Calculated properties

DFT (PBEsol) gives V3Rh5 intermetallic (Amm2, no. 38) (remark: doubtful: the average over energy may be far from the value at the Fermi level itself, and can even change the other way) a D(E) averaged from about 0.2 eV below to about 0.2 eV above EF of 0.982 states/eV per atom. DFT-LDA gives NiPt3 (Pm-3m) (on the lattice of TaPt3) a D(E) averaged from about 0.2 eV below to about 0.2 eV above EF of 1.801 states/eV per atom, a Fermi velocity averaged over the Fermi surface of 2.660 10⁵ m/s and a maximum local spin moment of 0.731 μB. TPSS gives beta-Sn (I41/amd, no. 141) (uniaxial [110] strain of +1.5%) a D(E) averaged from about 0.2 eV below to about 0.2 eV above EF of 0.486 states/eV per atom and a Fermi velocity averaged over the Fermi surface of 12.72 10⁵ m/s. HSEsol predicts that CoCuAl2 intermetallic (Imm2, no. 44) has a D(E) averaged from about 0.2 eV below to about 0.2 eV above EF of 0.215 states/eV per atom, a Fermi velocity averaged over the Fermi surface of 7.479 10⁵ m/s, a G_VRH of 61.33 GPa, a Young's modulus (Voigt–Reuss–Hill average) of 163.6 GPa, a VRH Poisson's ratio of 0.334 and a longitudinal sound speed in the polycrystalline material of 6.326 km/s. SCAN+rVV10 gives tantalum palladium germanide (TaPdGe) (P-6m2, no. 187) a D(E) averaged from about 0.2 eV below to about 0.2 eV above EF of 0.652 states/eV per atom. r2SCAN meta-GGA predicts that half-Heusler ErPtBi (at the lattice parameters of ErPtSb) has a D(E) averaged from about 0.2 eV below to about 0.2 eV above EF of 2.261 states/eV per atom, a Fermi velocity averaged over the Fermi surface of 0.294 10⁵ m/s, a spin polarization P close to the Fermi level of -97.66 % and a maximum local spin moment of 2.929 μB. DFT (PBEsol) gives ZrFeRhGa (F-43m) (+1.5% biaxial strain in the (001) plane) a D(E) averaged from about 0.2 eV below to about 0.2 eV above EF of 0.181 states/eV per atom, a Fermi velocity averaged over the Fermi surface of 2.744 10⁵ m/s, an energy relative to the unstrained structure of 6.488 meV/atom and a mean in-plane stress σ∥ (positive = tensile) of 4.786 GPa. optB86b-vdW gives tin silicide (SnSi3) (Pmma, no. 51) (uniaxial [001] strain of -2%) a D(E) averaged from about 0.2 eV below to about 0.2 eV above EF of 0.110 states/eV per atom. HISS predicts that lanthanum aluminum oxide (La3AlO) (Pm-3m, no. 221) ([110]–[001] shear strain: +3.38%) has a D(E) averaged from about 0.2 eV below to about 0.2 eV above EF of 0.470 states/eV per atom, an energy relative to the unstrained structure of 3.498 meV/atom and a tangential stress of 1.355 GPa. HSE06 hybrid DFT gives A15 V3Sn (uniaxial [110] strain of -1%) a D(E) averaged from about 0.2 eV below to about 0.2 eV above EF of 0.810 states/eV per atom, an energy relative to the unstrained structure of 0.048 meV/atom and a uniaxial stress σ (positive in tension) of -0.357 GPa. DFT (PBEsol) predicts that niobium indium carbide (Nb2InC) (R-3m, no. 166) has a D(E) averaged from about 0.2 eV below to about 0.2 eV above EF of 0.465 states/eV per atom, a Fermi velocity averaged over the Fermi surface of 4.544 10⁵ m/s, an orientationally averaged unscreened plasma frequency of 4.451 eV, a ħω_p,ab of 4.426 eV, a Drude plasma energy ħω_p along the c axis of 4.501 eV and an orientation-averaged ρλ product of 13.44 10⁻¹⁶ Ω m². r2SCAN+SOC gives MgSn3S2Se2 (R3m, no. 160) a D(E) averaged from about 0.2 eV below to about 0.2 eV above EF of 0.026 states/eV per atom. WC gives MgRuSn (Pmmm) (on the lattice of MgRuGa) a D(E) averaged from about 0.2 eV below to about 0.2 eV above EF of 0.390 states/eV per atom and a Fermi velocity averaged over the Fermi surface of 7.555 10⁵ m/s. DFT (PBEsol) predicts that ScW intermetallic (P4/nmm, no. 129) (at the lattice parameters of TiW) has a D(E) averaged from about 0.2 eV below to about 0.2 eV above EF of 0.809 states/eV per atom, a Fermi velocity averaged over the Fermi surface of 3.886 10⁵ m/s, an orientationally averaged unscreened plasma frequency of 5.072 eV, a ħω_p,ab of 5.515 eV, a Drude plasma energy ħω_p along the c axis of 4.040 eV and an orientation-averaged ρλ product of 9.993 10⁻¹⁶ Ω m². HSEsol predicts that AlYPd2 intermetallic (P4/mmm, no. 123) (remark: doubtful) has a D(E) averaged from about 0.2 eV below to about 0.2 eV above EF of 0.367 states/eV per atom and a Fermi velocity averaged over the Fermi surface of 7.107 10⁵ m/s. r2SCAN meta-GGA predicts that tantalum germanide (TaGe) (P3m1, no. 156) (remark: doubtful: it relaxed to a cell whose proportions differ from the given one's by over 8%) has a D(E) averaged from about 0.2 eV below to about 0.2 eV above EF of 0.553 states/eV per atom.